formula; case; theory; remark; result
Zn(Me-amd) adsorbed on Rh(111); Me-amd: N,N'-dimethylacetamidinate; rev-vdW-DF2; -; "smallest bond length between Zn of the adsorbate and Rh of the surface 2.47 Å; smallest bond length between N of the adsorbate and Rh of the surface 2.06 Å; r_max(C–N), adsorbate-internal bonds 1.47 Å; d(C–C) in the adsorbate 1.51 Å; Zn-N bond length of the adsorbed species 2.18 Å"
isolated neutral Mg–Se atom pair; energy: CM frame, scattering: classical, potential: repulsive part, state: lowest found; scalar-relativistic PBE0; not checked against measurements; "momentum-transfer cross section at 100 eV 3.15 Å²; momentum-transfer cross section at 300 eV 1.81 Å²; momentum-transfer cross section at 1000 eV 0.905 Å²; momentum-transfer cross section at 3000 eV 0.413 Å²"
NO adsorbed on Cl-terminated Si(100)-(2×1) with one Cl per dimer atom; coverage 0.85 per nm², reacted: its N on 2 Si, its O on 1 Si, inserted into a surface bond, and in the surface 2 Si-Si bonds opened; HSE06-D3//r2SCAN+rVV10; "not checked against measurements; other products may be lower"; reactive adsorption energy relative to the gas-phase molecule (negative = exothermic) -1.18 eV
amorphous In-Zn mixed oxide with a molar In-to-Zn ratio of 1:3; "In atom (neighbours O at 2.14, 2.18, 2.19, 2.21, 2.24 and 2.62 Å; nearest metal Zn at 3.14 Å), defect-free, melt-quenched sample 2"; HSE06 ΔSCF on r2SCAN geometries; "not checked against measurements; a learned potential made the glass"; In 3d BE shift vs. mean In BE of the defect-free film 0.15 eV
non-crystalline InGaZnO4; "O atom (bonded to 1 In, 1 Ga and 2 Zn; to 1 In, 2 Ga and 1 Zn without the defect; 3.53 Å from the defect) at interstitial H (charge -1; as a hydroxyl; nearest metals Zn at 2.4 Å, Ga at 2.5 Å, Ga at 2.5 Å, In at 2.7 Å and Zn at 3.2 Å)"; HSE06 on r2SCAN geometries; "such values missed their lab check; a learned potential made the glass; metals trap two of the electrons, and in HSE06 such forms are almost never as stable as charge +1; includes a lasting rearrangement of the glass"; C_Q (e²qQ/h) of ¹⁷O 4.25 MHz
gaseous InMeF(dmp); name: (3-dimethylaminopropyl)fluoro(methyl)indium; ωB97M-V without VV10//ωB97X-D3(BJ); -; electric dipole moment 4.91 D
HF/fluorinated m-ZrO2(-111) (18.0 F nm⁻²); molecular adsorbate, areal density 0.75 nm⁻²; ωB97M-V//r2SCAN+rVV10; "not checked against measurements; the surface is metastable, as it has a lower form"; adsorbate binding energy Eb (more negative = stronger binding) -0.72 eV
amorphous Si40O70 (SiOₓ, x = 1.75); reaction Si-O + HF → Si-F + H-O of one molecule with one Si-O bond, single 1.63 Å bond picked for low TS energy, attacked Si 4-fold coordinated by O, leaving O 2-fold coordinated by Si, bond angle at that O 119°; PBE0-D3(BJ) on r2SCAN+rVV10 geometries; "the same calculation in r2SCAN+rVV10 missed its lab check on reaction energies; the glass is a bond-switching model; the attacked bond doesn't fully break"; reaction energy relative to the gas-phase molecule and the pristine glass (negative = exothermic) 0.10 eV
Al at the bcc Mo Σ3(110) twist grain boundary; Mo-site substitution at the site of greatest compression, GB area per solute 0.84 nm²; r²SCAN; this method missed its lab check; ΔE_seg (bulk Mo substitutional reference, negative = exothermic segregation) 0.12 eV
vacancy-compensated Lu-doped Pca2₁ Hf0.5Zr0.5O2, Lu on 6.25% of cation sites and vacancies on 1.56% of O sites; (001) film, equibiaxial strain +2%, one SQS realization, cell contents Hf15Zr15Lu2O63; r2SCAN+rVV10; not checked against measurements; "cell length a 5.360 Å; unit-cell parameter b 5.152 Å; lattice parameter c 5.027 Å"
F-modified monoclinic HfO2(001) carrying 7.6 bridging F per nm², after each of 0.9 O per nm² was replaced by 2 F; surface area of 1.05 nm² per cell; HSE06//r2SCAN+rVV10; "a rebuilt layer, which a real surface needn't reach; the starting surface has a lower form"; "E_HOMO of the slab (vs. vacuum level) -9.14 eV; conduction band minimum of the slab relative to vacuum -3.21 eV"
gaseous Ir(CNMe); name: (methyl isocyanide)iridium; ωB97M-V//ωB97X-D3(BJ); "not checked against measurements; unsure, as CCSD(T) disagrees; includes a large, rough spin-orbit shift"; "E(neutral) − E(anion) with both at the neutral equilibrium geometry -0.01 eV; EA (adiabatic) 0.53 eV; vertical detachment energy of the anion 0.86 eV"